Computed values

Within GGA-PBEsol, ZrIr3 (P63/mmc) is found to have a ρab (phonon-limited, 300 K) of 19.16 uOhm cm, a phonon contribution to the c-axis resistivity at room temperature of 17.97 uOhm cm, an electron-phonon coupling constant λ of 0.490 and an electronic mean free path at room temperature of 6.590 nm.